First-principles data

Calculations on a-ZrO2 with a largely disordered LuNi metal gate with r2SCAN with HSE06 band edges (remark: a learned potential made the glass; doubtful) yield a Schottky barrier to the valence band of 4.429 eV.